Formula	Case	Theory	Remark	Result
H-covered GaN(000-1)	reaction GeH4(g) + H* → GeH3* + H2(g) (exchange with a surface group; the molecule's Ge atom gives one of its own H atoms to the leaving group, and takes the surface's) at a surface N atom, H on three top atoms in four, 1.05 nm² cell	transition-state theory on RPBE//r2SCAN+rVV10	not checked against measurements; a lower path may exist	log10 of the gas-surface reaction rate in s⁻¹ per free site at a reactant gas pressure of 1 Torr and 700 °C -7.2; log10 of the gas-surface reaction rate in s⁻¹ per free site at a reactant gas pressure of 1 Torr and 900 °C -4.6; log10 of the gas-surface reaction rate in s⁻¹ per free site at a reactant gas pressure of 1 Torr and 1100 °C -2.7
hydroxylated m-HfO₂(1̄11) with 2.3 terminal and 2.3 bridging OH per nm²	reaction O-H* + GeBr4 → O-GeBr3* + HBr (first ligand exchange), simulation cell of area 1.31 nm²	transition-state theory on rev-vdW-DF2//r2SCAN+rVV10	r2SCAN+rVV10 missed its lab check on barriers; other bonds change too; the products lie above the transition state	log10 of the pseudo-first-order rate constant (s⁻¹) for reaction of a free site with the gas at 1 Torr and 200 °C 3.8; log10 of the pseudo-first-order rate constant (s⁻¹) for reaction of a free site with the gas at 1 Torr and 300 °C 3.2; log10 of the pseudo-first-order rate constant (s⁻¹) for reaction of a free site with the gas at 1 Torr and 400 °C 2.8; common logarithm of the barrier-crossing rate constant in s⁻¹, starting from an intermediate, T = 100 °C 5.0; common logarithm of the barrier-crossing rate constant in s⁻¹, starting from an intermediate, T = 200 °C 6.9; common logarithm of the barrier-crossing rate constant in s⁻¹, starting from an intermediate, T = 300 °C 8.1
AlSb(110) surface without adsorbates	reaction H2O(g) → OH* + H* (dissociative adsorption; OH goes to the Al atom and H to the Sb atom) at two bonded surface atoms (bare Al and bare Sb), surface supercell of 1.61 nm²	transition-state theory on HSE06-D3(BJ)//r2SCAN+rVV10	r2SCAN+rVV10 missed its lab check on barriers	log10 of the gas-surface reaction rate in s⁻¹ per free site at a reactant gas pressure of 1 Torr and 400 °C 2.8; log10 of the gas-surface reaction rate in s⁻¹ per free site at a reactant gas pressure of 1 Torr and 550 °C 2.8; log10 of the gas-surface reaction rate in s⁻¹ per free site at a reactant gas pressure of 1 Torr and 700 °C 2.8; common logarithm of the rate constant in s⁻¹ for the adsorbed reactant to cross the barrier at 400 °C 5.0; common logarithm of the rate constant in s⁻¹ for the adsorbed reactant to cross the barrier at 550 °C 6.5; common logarithm of the rate constant in s⁻¹ for the adsorbed reactant to cross the barrier at 700 °C 7.6
4H-SiC(0001̄) with a monolayer of H (one on each outermost C atom)	etch step (*Si)3CH + H(g) → (*Si)2CH2 + *Si• (H• breaking the C-Si back bond, from the C side), in-plane cell area of 0.98 nm²	transition-state theory on HSE06-D3(BJ)//r2SCAN+rVV10	this method missed its lab check on barriers; a lower path may exist; on the hexagonally stacked one of this polytype's two terraces; semilocal DFT tends to lower or remove radicals' barriers	log₁₀[r(1 Torr, 25 °C)/s⁻¹] for reaction from the gas phase (r per free site) -14.5; log₁₀[r(1 Torr, 250 °C)/s⁻¹] for reaction from the gas phase (r per free site) -6.1; log₁₀[r(1 Torr, 600 °C)/s⁻¹] for reaction from the gas phase (r per free site) -1.6
Si(110), with one H on each top Si atom	etch step (*Si)(*SiH)2Si(CH3) + HCl(g) → (*Si)(*SiH)SiCl(CH3) + *SiH2 (HCl breaking the Si-Si chain bond), 1.25 nm² cell	transition-state theory on HSE06-D3(BJ)//r2SCAN+rVV10	r2SCAN+rVV10 missed its lab check on barriers	log₁₀[r(1 Torr, 25 °C)/s⁻¹] for reaction from the gas phase (r per free site) -27.1; log₁₀[r(1 Torr, 250 °C)/s⁻¹] for reaction from the gas phase (r per free site) -14.3; log₁₀[r(1 Torr, 600 °C)/s⁻¹] for reaction from the gas phase (r per free site) -7.4; log10 of the rate constant in s⁻¹ for passage from the adsorbed state through the TS at 25 °C -21.2; log10 of the rate constant in s⁻¹ for passage from the adsorbed state through the TS at 250 °C -7.3
germanium (100)-(2×1) surface passivated with one SH and one H per dimer, SH groups in a line on one side of the dimer row	reaction S-H* + Si2Cl6 → S-Si(SiCl3)Cl2* + HCl (first ligand exchange; SiCl3 = trichlorosilyl), surface supercell of 1.28 nm²	transition-state theory on ωB97M-V//r2SCAN+rVV10 with a CCSD(T) cluster correction	r2SCAN+rVV10 missed its lab check on barriers	log10 of the gas-surface reaction rate in s⁻¹ per free site at a reactant gas pressure of 1 Torr and 100 °C -8.1; log10 of the gas-surface reaction rate in s⁻¹ per free site at a reactant gas pressure of 1 Torr and 200 °C -6.5; log10 of the gas-surface reaction rate in s⁻¹ per free site at a reactant gas pressure of 1 Torr and 300 °C -5.4; log10 of the gas-surface reaction rate in s⁻¹ per free site at a reactant gas pressure of 1 Torr and 400 °C -4.6; common logarithm of the rate constant in s⁻¹ for the adsorbed reactant to cross the barrier at 100 °C -1.5; common logarithm of the rate constant in s⁻¹ for the adsorbed reactant to cross the barrier at 200 °C 1.3
fluorinated α-Al₂O₃ (0001) surface with an F coverage of 10.2 nm⁻²	ligand transfer F* + SiHCl(CH3)2 → H* + SiFCl(CH3)2, which hands H to a top Al atom (originally bonded to 2 O and 2 F), cell area 1.37 nm²	transition-state theory on r2SCAN+rVV10	this method missed its lab check on barriers; the starting site has a lower form	log10 of the rate of passing over the activation barrier in s⁻¹ per available site, gas reactant at 1 Torr, 150 °C -3.5; log10 of the rate of passing over the activation barrier in s⁻¹ per available site, gas reactant at 1 Torr, 250 °C -2.8; log10 of the rate of passing over the activation barrier in s⁻¹ per available site, gas reactant at 1 Torr, 350 °C -2.3; lg(k/s⁻¹) at 150 °C, reactant already adsorbed 3.0; lg(k/s⁻¹) at 250 °C, reactant already adsorbed 4.6; lg(k/s⁻¹) at 350 °C, reactant already adsorbed 5.7
clean Ge(001)-(2×1) surface	reaction SnH4(g) → SnH3* + H* (dissociative adsorption; SnH3 goes to the Ge atom and H to the Sn atom) at neighbouring atoms of two dimers in one row (bare Ge and bare Sn), surface supercell of 2.56 nm²	transition-state theory on HSE06-D3(BJ)//r2SCAN+rVV10	r2SCAN+rVV10 missed its lab check on barriers; a barrierless path may exist; a lower path may exist; may be too high, as neighbouring dimers tilt alike at a saddle	log10 of the gas-surface reaction rate in s⁻¹ per free site at a reactant gas pressure of 1 Torr and 300 °C 0.7; log10 of the gas-surface reaction rate in s⁻¹ per free site at a reactant gas pressure of 1 Torr and 400 °C 1.0; log10 of the gas-surface reaction rate in s⁻¹ per free site at a reactant gas pressure of 1 Torr and 500 °C 1.3; common logarithm of the rate constant in s⁻¹ for the adsorbed reactant to cross the barrier at 300 °C 5.7; common logarithm of the rate constant in s⁻¹ for the adsorbed reactant to cross the barrier at 400 °C 6.7; common logarithm of the rate constant in s⁻¹ for the adsorbed reactant to cross the barrier at 500 °C 7.5
fluorinated β-Ga2O3(010), with 2.9 terminal F and 8.7 bridging F per nm²	etch step *GaF2 + HCl(g) → *GaF2-Cl + H (on 1 O) (HCl splitting its H-Cl bond), at a site with one Ga that starts bonded to F at 1.75, F at 1.99, O at 1.87, O at 1.87 and O at 2.05 Å, 1.37 nm² cell	transition-state theory on r2SCAN+rVV10	not checked against measurements; the surface is metastable, as it has a lower form	log₁₀[r(1 Torr, 250 °C)/s⁻¹] for reaction from the gas phase (r per free site) 4.8; log₁₀[r(1 Torr, 600 °C)/s⁻¹] for reaction from the gas phase (r per free site) 3.8; log10 of the rate constant in s⁻¹ for passage from the adsorbed state through the TS at 25 °C 5.1; log10 of the rate constant in s⁻¹ for passage from the adsorbed state through the TS at 250 °C 8.3; log10 of the rate constant in s⁻¹ for passage from the adsorbed state through the TS at 600 °C 10.0
bare rutile GeO₂(110) slab	etch step CF3I(g) → CF3 (on 1 O) + I (on 1 Ge) (CF3I breaking its C-I bond), in-plane cell area of 1.07 nm²	transition-state theory on RPBE//r2SCAN+rVV10	not checked against measurements; sensitive to the slab's thickness	log₁₀[r(1 Torr, 25 °C)/s⁻¹] for reaction from the gas phase (r per free site) -34.9; log₁₀[r(1 Torr, 250 °C)/s⁻¹] for reaction from the gas phase (r per free site) -19.4; log₁₀[r(1 Torr, 600 °C)/s⁻¹] for reaction from the gas phase (r per free site) -10.9
bare GaAs(111)A(2×2) slab	reaction H2O(g) → OH* + H* (dissociative adsorption; OH goes to the Ga atom and H to the As atom) at two bonded surface atoms (bare Ga and bare As), surface supercell of 1.66 nm²	transition-state theory on rev-vdW-DF2//r2SCAN+rVV10	r2SCAN+rVV10 missed its lab check on barriers	log10 of the gas-surface reaction rate in s⁻¹ per free site at a reactant gas pressure of 1 Torr and 400 °C -3.3; log10 of the gas-surface reaction rate in s⁻¹ per free site at a reactant gas pressure of 1 Torr and 550 °C -2.1; log10 of the gas-surface reaction rate in s⁻¹ per free site at a reactant gas pressure of 1 Torr and 700 °C -1.3; common logarithm of the rate constant in s⁻¹ for the adsorbed reactant to cross the barrier at 400 °C 4.0; common logarithm of the rate constant in s⁻¹ for the adsorbed reactant to cross the barrier at 550 °C 5.5; common logarithm of the rate constant in s⁻¹ for the adsorbed reactant to cross the barrier at 700 °C 6.5
amorphous Si2N2O with 1.7 NH2, 3.4 OH and 3.4 NH per nm²	etch step (*N)(*O)2Si(OH) + H2O(g) → (*O)2Si(OH)2 + *NH (H2O breaking the Si-N back bond), at the Si that starts bonded to O at 1.62, O at 1.63, O at 1.63 and N at 1.71 Å, whose 1.71 Å bond breaks, 1.18 nm² cell	transition-state theory on HSE06-D3(BJ)//r2SCAN+rVV10	r2SCAN+rVV10 missed its lab check on barriers; a higher saddle may lie on the way; its edge-sharing tetrahedra may be unusually reactive; one patch of a glass that a learned potential made; one site of one small amorphous model; the surface is metastable, as it has a lower form	log₁₀[r(1 Torr, 250 °C)/s⁻¹] for reaction from the gas phase (r per free site) -6.8; log₁₀[r(1 Torr, 600 °C)/s⁻¹] for reaction from the gas phase (r per free site) -3.3; log10 of the rate constant in s⁻¹ for passage from the adsorbed state through the TS at 25 °C -16.5; log10 of the rate constant in s⁻¹ for passage from the adsorbed state through the TS at 250 °C -3.8; log10 of the rate constant in s⁻¹ for passage from the adsorbed state through the TS at 600 °C 2.9
(0001) surface of β-Si₃N₄ covered with NH₂ (6.0 nm⁻²) and NH (6.0 nm⁻²)	reaction Si-N-H* + WF6 → Si-N-WF5* + HF (next cycle's ligand exchange; following N-H* + SiCl4 → N-SiCl3* + HCl and then N-SiCl3* + NH3 → N-SiCl2(NH2)* + HCl and then N-SiCl2(NH2)* + NH3 → N-SiCl(NH2)2* + HCl and then N-SiCl(NH2)2* + NH3 → N-Si(NH2)3* + HCl; the grafted Si is bonded to one NH of the surface), simulation cell of area 1.50 nm²	transition-state theory on rev-vdW-DF2//r2SCAN+rVV10	r2SCAN+rVV10 missed its lab check on barriers	log10 of the pseudo-first-order rate constant (s⁻¹) for reaction of a free site with the gas at 1 Torr and 100 °C -1.8; log10 of the pseudo-first-order rate constant (s⁻¹) for reaction of a free site with the gas at 1 Torr and 200 °C -1.5; log10 of the pseudo-first-order rate constant (s⁻¹) for reaction of a free site with the gas at 1 Torr and 300 °C -1.4; log10 of the pseudo-first-order rate constant (s⁻¹) for reaction of a free site with the gas at 1 Torr and 400 °C -1.2; lg(k/s⁻¹) for passage over the barrier from the adsorbed state at 100 °C 1.2; lg(k/s⁻¹) for passage over the barrier from the adsorbed state at 200 °C 3.7
(001)-oriented silicon with a chemisorbed hydrogen adlayer (2×1 reconstruction)	reaction Ga(CH3)3(g) + H* → Ga(CH3)2* + CH4(g) (exchange with a surface group; the two bonds swap partners) at a surface Ge atom next to Si, simulation cell of area 2.36 nm²	transition-state theory on HSE06-D3(BJ)//r2SCAN+rVV10 with a CCSD(T) cluster correction	not checked against measurements	log10 of the pseudo-first-order rate constant (s⁻¹) for reaction of a free site with the gas at 1 Torr and 400 °C -3.8; log10 of the pseudo-first-order rate constant (s⁻¹) for reaction of a free site with the gas at 1 Torr and 600 °C -2.6; log10 of the pseudo-first-order rate constant (s⁻¹) for reaction of a free site with the gas at 1 Torr and 800 °C -1.8; log10 of the pseudo-first-order rate constant (s⁻¹) for reaction of a free site with the gas at 1 Torr and 1000 °C -1.2; lg(k/s⁻¹) for passage over the barrier from the adsorbed state at 400 °C 4.0; lg(k/s⁻¹) for passage over the barrier from the adsorbed state at 600 °C 5.9
amorphous SiO₂ slab carrying 4.1 F atoms per nm² of surface	etch step (*O)3SiF + ClF3(g) → (*O)2SiF2 + *OClF2 (ClF3 breaking the Si-O back bond), attack on the 1.64 Å bond of the Si with pre-reaction bonds to F (1.56 Å) and O (1.61, 1.62, 1.64 Å), in a cell of 1.45 nm²	transition-state theory on rev-vdW-DF2//r2SCAN+rVV10	r2SCAN+rVV10 missed its lab check on barriers; a lower path may exist; one patch of a glass that a learned potential made; one site of one small amorphous model; the surface is metastable, as it has a lower form	log₁₀[r(1 Torr, 25 °C)/s⁻¹] for reaction from the gas phase (r per free site) -5.0; log₁₀[r(1 Torr, 250 °C)/s⁻¹] for reaction from the gas phase (r per free site) -2.7; log₁₀[r(1 Torr, 600 °C)/s⁻¹] for reaction from the gas phase (r per free site) -1.2; log10 of the rate constant in s⁻¹ for passage from the adsorbed state through the TS at 25 °C -0.3; log10 of the rate constant in s⁻¹ for passage from the adsorbed state through the TS at 250 °C 4.8; log10 of the rate constant in s⁻¹ for passage from the adsorbed state through the TS at 600 °C 7.5
adsorbate-free anatase TiO₂(001)	etch step CCl4(g) → CCl3 (near the surface, with no covalent bond to it) + Cl (on 1 Ti), with the surface's Ti-O and Ti-O parted, where the CCl3 is held as a cation (CCl4 breaking its C-Cl bond), cell area 1.28 nm²	transition-state theory on r2SCAN+rVV10	not checked against measurements; the saddle may be that of another motion; the surface is metastable, as it has a lower form	log10 of the rate of passing over the activation barrier in s⁻¹ per available site, gas reactant at 1 Torr, 25 °C -4.3; log10 of the rate of passing over the activation barrier in s⁻¹ per available site, gas reactant at 1 Torr, 250 °C -1.5; log10 of the rate of passing over the activation barrier in s⁻¹ per available site, gas reactant at 1 Torr, 600 °C 0.1; lg(k/s⁻¹) at 25 °C, reactant already adsorbed -2.5; lg(k/s⁻¹) at 250 °C, reactant already adsorbed 4.2; lg(k/s⁻¹) at 600 °C, reactant already adsorbed 7.7
bare NiO(100)	etch step PF3(g) → F (on 1 Ni) + PF2 (on 1 O), which forms POF2, where the POF2 is held as an anion (PF3 breaking its P-F bond), 1.38 nm² cell	transition-state theory on rev-vdW-DF2//r2SCAN+rVV10	not checked against measurements; no Hubbard U	log10 of the rate of passing over the activation barrier in s⁻¹ per available site, gas reactant at 1 Torr, 25 °C -0.5; log10 of the rate of passing over the activation barrier in s⁻¹ per available site, gas reactant at 1 Torr, 250 °C 0.4; log10 of the rate of passing over the activation barrier in s⁻¹ per available site, gas reactant at 1 Torr, 600 °C 1.0
TiN(111) capped by a complete NH layer occupying the next N layer's sites	reaction N-TiCl3* + N2H4 → N-TiCl2(NHNH2)* + HCl (co-reactant's ligand exchange; following N-H* + TiCl4 → N-TiCl3* + HCl; the grafted Ti is bonded to one N and two NH of the surface), surface supercell of 0.93 nm²	transition-state theory on rev-vdW-DF2//r2SCAN+rVV10	r2SCAN+rVV10 missed its lab check on barriers; the products lie above the transition state	log10 of the gas-surface reaction rate in s⁻¹ per free site at a reactant gas pressure of 1 Torr and 200 °C -3.3; log10 of the gas-surface reaction rate in s⁻¹ per free site at a reactant gas pressure of 1 Torr and 300 °C -2.3; log10 of the gas-surface reaction rate in s⁻¹ per free site at a reactant gas pressure of 1 Torr and 400 °C -1.6; common logarithm of the rate constant in s⁻¹ for the adsorbed reactant to cross the barrier at 100 °C -5.7; common logarithm of the rate constant in s⁻¹ for the adsorbed reactant to cross the barrier at 200 °C -1.7; common logarithm of the rate constant in s⁻¹ for the adsorbed reactant to cross the barrier at 300 °C 0.9
AlN(101̄0) surface terminated by one NH₂ per top-layer Al and one H per top-layer N	reaction N-AlMe(OiPr)* + NH2 → N-Al(NH2)(OiPr)* + Me (ligand's substitution by a radical; following N-H* + AlMe2(OiPr) → N-AlMe(OiPr)* + CH4; the grafted Al is bonded to one N and one NH2 of the surface), surface supercell of 0.93 nm²	transition-state theory on RPBE//r2SCAN+rVV10	not checked against measurements	log10 of the gas-surface reaction rate in s⁻¹ per free site at a reactant gas pressure of 1 Torr and 100 °C -15.7; log10 of the gas-surface reaction rate in s⁻¹ per free site at a reactant gas pressure of 1 Torr and 200 °C -11.8; log10 of the gas-surface reaction rate in s⁻¹ per free site at a reactant gas pressure of 1 Torr and 300 °C -9.3; log10 of the gas-surface reaction rate in s⁻¹ per free site at a reactant gas pressure of 1 Torr and 400 °C -7.5
α-AlF3(01-12) with one added AlF3 unit	ligand transfer F* + BCl3 → Cl* + BFCl2, which hands Cl to the added Al atom (originally bonded to 5 F; already with 1 Cl in place of as many F), 1.92 nm² cell	transition-state theory on r2SCAN+rVV10	this method missed its lab check on barriers; a higher saddle may lie on the way; the barrier may be largely the molecule's release from another site; the saddle may be that of another motion	log10 of the rate of passing over the activation barrier in s⁻¹ per available site, gas reactant at 1 Torr, 250 °C -1.9; log10 of the rate of passing over the activation barrier in s⁻¹ per available site, gas reactant at 1 Torr, 350 °C -1.3; lg(k/s⁻¹) at 150 °C, reactant already adsorbed -2.8; lg(k/s⁻¹) at 250 °C, reactant already adsorbed 0.4; lg(k/s⁻¹) at 350 °C, reactant already adsorbed 2.6
(2×1)-O/W(110) with 1/2 ML of O at 3-fold sites	reaction NH3 → NH2* + H* (dissociative adsorption), surface supercell of 1.13 nm²	transition-state theory on r2SCAN+rVV10	this method missed its lab check on barriers	log10 of the gas-surface reaction rate in s⁻¹ per free site at a reactant gas pressure of 1 Torr and 300 °C 3.3; log10 of the gas-surface reaction rate in s⁻¹ per free site at a reactant gas pressure of 1 Torr and 400 °C 3.1; common logarithm of the rate constant in s⁻¹ for the adsorbed reactant to cross the barrier at 100 °C 0.1; common logarithm of the rate constant in s⁻¹ for the adsorbed reactant to cross the barrier at 200 °C 2.7; common logarithm of the rate constant in s⁻¹ for the adsorbed reactant to cross the barrier at 300 °C 4.4; common logarithm of the rate constant in s⁻¹ for the adsorbed reactant to cross the barrier at 400 °C 5.6
LaF3(0001)	ligand transfer F* + SiHCl(CH3)2 → H* + SiFCl(CH3)2, which hands H to a top La atom (originally bonded to 9 F), 1.33 nm² cell	transition-state theory on r2SCAN+rVV10	this method missed its lab check on barriers; a higher saddle may lie on the way; a lower path may exist; the barrier may be largely the molecule's release from another site; the products lie above the transition state; the saddle covers only a later part of the step	log10 of the rate of passing over the activation barrier in s⁻¹ per available site, gas reactant at 1 Torr, 150 °C -6.4; log10 of the rate of passing over the activation barrier in s⁻¹ per available site, gas reactant at 1 Torr, 250 °C -5.2; log10 of the rate of passing over the activation barrier in s⁻¹ per available site, gas reactant at 1 Torr, 350 °C -4.4; lg(k/s⁻¹) at 150 °C, reactant already adsorbed -0.8; lg(k/s⁻¹) at 250 °C, reactant already adsorbed 1.6; lg(k/s⁻¹) at 350 °C, reactant already adsorbed 3.2
diamond(100)-(2×1), with one H on each dimer atom	etch step (*C)2(*CH)CH + H(g) → (*C)2CH2 + *CH• (H• breaking the C-C dimer bond), 1.01 nm² cell	transition-state theory on ωB97M-V//r2SCAN+rVV10 with a CCSD(T) cluster correction	this method missed its lab check on barriers; semilocal DFT tends to lower or remove radicals' barriers	log10 of the rate of passing over the activation barrier in s⁻¹ per available site, gas reactant at 1 Torr, 25 °C -23.7; log10 of the rate of passing over the activation barrier in s⁻¹ per available site, gas reactant at 1 Torr, 250 °C -11.2; log10 of the rate of passing over the activation barrier in s⁻¹ per available site, gas reactant at 1 Torr, 600 °C -4.5
InN (101̄0) surface, otherwise clean	reaction NH3(g) + H* → NH2* + H2(g) (exchange with a surface group; the molecule's H atom bonds to the surface group's H atom, and the rest of the molecule stays on the surface) at a surface In atom, surface supercell of 1.61 nm²	transition-state theory on HSE06-D3(BJ)//r2SCAN+rVV10	not checked against measurements; a lower path may exist	log10 of the gas-surface reaction rate in s⁻¹ per free site at a reactant gas pressure of 1 Torr and 550 °C 1.3; log10 of the gas-surface reaction rate in s⁻¹ per free site at a reactant gas pressure of 1 Torr and 700 °C 1.6; common logarithm of the rate constant in s⁻¹ for the adsorbed reactant to cross the barrier at 400 °C 0.8; common logarithm of the rate constant in s⁻¹ for the adsorbed reactant to cross the barrier at 550 °C 3.2; common logarithm of the rate constant in s⁻¹ for the adsorbed reactant to cross the barrier at 700 °C 4.8
zinc-blende ZnS(110) with one H₂S per top-layer Zn, one third dissociated into SH and H	etch step *Zn + *SH + HCl(g) → *Zn-Cl + H2S(g) (HCl turning SH into H2S), cell area 1.22 nm²	transition-state theory on ωB97M-V//r2SCAN+rVV10	not checked against measurements; the reference surface relaxed to a lower form	log10 of the rate of passing over the activation barrier in s⁻¹ per available site, gas reactant at 1 Torr, 25 °C -0.7; log10 of the rate of passing over the activation barrier in s⁻¹ per available site, gas reactant at 1 Torr, 250 °C 0.5; log10 of the rate of passing over the activation barrier in s⁻¹ per available site, gas reactant at 1 Torr, 600 °C 1.2; lg(k/s⁻¹) at 25 °C, reactant already adsorbed 3.6; lg(k/s⁻¹) at 250 °C, reactant already adsorbed 7.1; lg(k/s⁻¹) at 600 °C, reactant already adsorbed 8.9
hydroxylated hexagonal La₂O₃(0001) (10.0 OH nm⁻²)	reaction O-La(iPrCp)2* + H2O → O-La(iPrCp)(OH)* + iPrCpH (co-reactant's ligand exchange; following O-H* + La(iPrCp)3 → O-La(iPrCp)2* + iPrCpH; the grafted La is bonded to one O and two OH of the surface), surface supercell of 1.20 nm²	transition-state theory on RPBE//r2SCAN+rVV10	r2SCAN+rVV10 missed its lab check on barriers; the barrier may be largely the molecule's release from another site	log10 of the gas-surface reaction rate in s⁻¹ per free site at a reactant gas pressure of 1 Torr and 100 °C -2.5; log10 of the gas-surface reaction rate in s⁻¹ per free site at a reactant gas pressure of 1 Torr and 200 °C -1.4; log10 of the gas-surface reaction rate in s⁻¹ per free site at a reactant gas pressure of 1 Torr and 300 °C -0.8; log10 of the gas-surface reaction rate in s⁻¹ per free site at a reactant gas pressure of 1 Torr and 400 °C -0.3
non-crystalline InGaZnO₄ bearing 6.9 surface OH groups per nm²	reaction O-H* + InCp → O-In* + CpH (first ligand exchange), simulation cell of area 1.16 nm²	transition-state theory on RPBE//r2SCAN+rVV10	r2SCAN+rVV10 missed its lab check on barriers; a higher saddle may lie on the way; one patch of a glass that a learned potential made	log10 of the pseudo-first-order rate constant (s⁻¹) for reaction of a free site with the gas at 1 Torr and 100 °C -8.6; log10 of the pseudo-first-order rate constant (s⁻¹) for reaction of a free site with the gas at 1 Torr and 200 °C -6.5; log10 of the pseudo-first-order rate constant (s⁻¹) for reaction of a free site with the gas at 1 Torr and 300 °C -5.1; log10 of the pseudo-first-order rate constant (s⁻¹) for reaction of a free site with the gas at 1 Torr and 400 °C -4.1
amorphous HfOF₂ model	ligand transfer F* + BCl3 → Cl* + BFCl2, which hands Cl to a top Hf atom (originally bonded to 6 F), cell area 1.39 nm²	transition-state theory on ωB97M-V//r2SCAN+rVV10	r2SCAN+rVV10 missed its lab check on barriers; a lower path may exist; one site of one small amorphous model; the barrier may be largely the molecule's release from another site	log10 of the rate of passing over the activation barrier in s⁻¹ per available site, gas reactant at 1 Torr, 150 °C 2.3; log10 of the rate of passing over the activation barrier in s⁻¹ per available site, gas reactant at 1 Torr, 250 °C 2.1; log10 of the rate of passing over the activation barrier in s⁻¹ per available site, gas reactant at 1 Torr, 350 °C 1.9; lg(k/s⁻¹) at 150 °C, reactant already adsorbed 6.3; lg(k/s⁻¹) at 250 °C, reactant already adsorbed 7.5; lg(k/s⁻¹) at 350 °C, reactant already adsorbed 8.4
hydroxylated wurtzite ZnO(0001) with 5.6 bridging OH/nm²	reaction O-Sn(NMe2)3* + H2O → O-Sn(NMe2)2(OH)* + HNMe2 (co-reactant's ligand exchange; following O-H* + Sn(NMe2)4 → O-Sn(NMe2)3* + HNMe2; the grafted Sn is bonded to one O and one OH of the surface), surface supercell of 1.08 nm²	transition-state theory on r2SCAN+rVV10	this method missed its lab check on barriers; a higher saddle may lie on the way; the barrier may be largely the molecule's release from another site; the polar slab has an unscreened field	log10 of the gas-surface reaction rate in s⁻¹ per free site at a reactant gas pressure of 1 Torr and 300 °C 3.0; log10 of the gas-surface reaction rate in s⁻¹ per free site at a reactant gas pressure of 1 Torr and 400 °C 2.9; common logarithm of the rate constant in s⁻¹ for the adsorbed reactant to cross the barrier at 100 °C -1.4; common logarithm of the rate constant in s⁻¹ for the adsorbed reactant to cross the barrier at 200 °C 1.8; common logarithm of the rate constant in s⁻¹ for the adsorbed reactant to cross the barrier at 300 °C 3.9; common logarithm of the rate constant in s⁻¹ for the adsorbed reactant to cross the barrier at 400 °C 5.4
clean InAs(111)B-2×2	reaction Ga(CH3)3(g) → Ga(CH3)2* + CH3* (dissociative adsorption) at two atoms of one trimer (bare As and bare As), 1.92 nm² cell	transition-state theory on HSE06-D3(BJ)//r2SCAN+rVV10	r2SCAN+rVV10 missed its lab check on barriers	log10 of the gas-surface reaction rate in s⁻¹ per free site at a reactant gas pressure of 1 Torr and 400 °C -6.3; log10 of the gas-surface reaction rate in s⁻¹ per free site at a reactant gas pressure of 1 Torr and 550 °C -5.1; log10 of the gas-surface reaction rate in s⁻¹ per free site at a reactant gas pressure of 1 Torr and 700 °C -4.2; common logarithm of the rate constant in s⁻¹ for the adsorbed reactant to cross the barrier at 400 °C 0.2; common logarithm of the rate constant in s⁻¹ for the adsorbed reactant to cross the barrier at 550 °C 2.4; common logarithm of the rate constant in s⁻¹ for the adsorbed reactant to cross the barrier at 700 °C 3.9